First-principles data

| Crystal | Symmetry | Method | Magnetization μ_0M (PBEsol) [T] |
|---|---|---|---|
| MnAcGe | P4/nmm | DFT (PBEsol) | 0.00 |